{"compound": "AuPd5Mg2", "space_group": "Pbam", "method": "DFT-r2SCAN", "imaginary part of the interband dielectric function at 0.5 eV": 63, "imaginary part of the interband dielectric function at 0.75 eV": 30, "imaginary part of the interband dielectric function at 1 eV": 19, "imaginary part of the interband dielectric function at 1.25 eV": 16, "imaginary part of the interband dielectric function at 1.5 eV": 16, "imaginary part of the interband dielectric function at 2 eV": 17}
{"compound": "RhCoCsF6", "space_group": "Imma", "method": "DFT-HSE06", "calculated E_gap [eV]": 2.6}
{"compound": "RuMgCa2O6", "space_group": "C2/m", "method": "DFT-r2SCAN", "absolute value of the nuclear quadrupole coupling constant of magnesium [MHz]": 1.39, "highest Mg NQR frequency [MHz]": 0.416, "principal EFG component V_zz at the Ru site [×10²¹ V/m²]": -2.80, "Ru-site field-gradient asymmetry parameter": 0.23, "absolute value of the nuclear quadrupole coupling constant of ruthenium [MHz]": 31.1, "highest Ru NQR frequency [MHz]": 9.24}
{"compound": "Ga4InAg3Sr2", "space_group": "P-4m2", "method": "DFT-r2SCAN", "NN Ag–Ga separation [Å]": 2.58, "NN In–Ga separation [Å]": 2.75, "NN Sr–Ga separation [Å]": 3.40}
{"compound": "Ag7Sr2", "space_group": "Cmcm", "method": "DFT-r2SCAN", "average volume of strontium atoms by Bader partitioning [Å³]": 19.2, "average volume of silver atoms by Bader partitioning [Å³]": 22.6}
{"compound": "PtCaO3", "space_group": "P6_322", "method": "r²SCAN shifted to the HSE06 gap", "ordinary refractive index at 589 nm": 2.11, "refractive index n_c at 589 nm": 2.42}
{"compound": "MnCrTa", "space_group": "Imma", "method": "DFT-r2SCAN", "g(E_F) [per eV per atom]": 1.00}
{"compound": "nantokite (CuCl)", "method": "DFT-r2SCAN", "modulus of elasticity in shear [GPa]": 9.3, "E [GPa]": 26.3, "Poisson's ratio σ": 0.42, "density [g/cm³]": 4.28, "modulus of hydrostatic compression [GPa]": 56.9, "universal elastic anisotropy (A_U)": 1.1, "lab value": "shear modulus 8.78 GPa (zincblende, Hill average from single-crystal stiffnesses, ultrasonic pulse), Young's modulus 24.8 GPa, Poisson's ratio 0.396 (zincblende, Hill average from single-crystal stiffnesses, ultrasonic pulse), density 4.14 g/cm³ (nantokite, measured specific gravity), bulk modulus 39.33 GPa (zincblende, single crystal, adiabatic, ultrasonic pulse)"}
{"compound": "TiAsS", "space_group": "Immm", "method": "DFT-r2SCAN", "formation energy per atom [eV per atom]": -1.1}
{"compound": "PtRh5Zr6", "space_group": "Immm", "method": "DFT-r2SCAN", "zirconium 4d density of states at the Fermi energy per eV per zirconium atom": 0.87, "rhodium 4d density of states at the Fermi energy per eV per rhodium atom": 0.53, "platinum 5d density of states at the Fermi energy per eV per platinum atom": 0.29}
{"compound": "IrNi", "space_group": "Pmmn", "method": "DFT-r2SCAN", "modulus of elasticity in shear [GPa]": 124, "E [GPa]": 323, "Poisson's ratio σ": 0.30, "density [g/cm³]": 16.5, "modulus of hydrostatic compression [GPa]": 274, "universal elastic anisotropy (A_U)": 0.44}
{"compound": "TiIBr", "space_group": "Pmn2_1", "method": "DFT-HSE06", "calculated direct gap E_g^dir [eV]": 2.75, "calculated band gap with SOC [eV]": 2.53}